formula, system, method, remark, result
surface reaction CCHCH(O)CH₂CC(ads) + O(ads) → CCCH₂CH(O)CC(ads) + OH(ads) on W(110), -, rev-vdW-DF2, not checked against measurements, ΔE_r (each adsorbed species calculated separately) 1.09 eV
H-covered Si(001)-2×1, "reaction Si3H8(g) + H* → Si2H5* + SiH4(g) (exchange with a surface group; the molecule's Si atom gives one of its own H atoms to the leaving group, and takes the surface's) at a surface Si atom, 2.36 nm² cell", r2SCAN+rVV10, -, "change in activation energy on including ZPE, with the adsorbed state as the initial state -0.03 eV; zero-point vibrational energy (ZPVE) correction to the TS energy, relative to the separated reactants 0.00 eV; ZPE(adsorbed state before reaction) − ZPE(separated reactants) 0.04 eV; ΔE_ZPE of the overall reaction, from separated reactants to separated products -0.01 eV"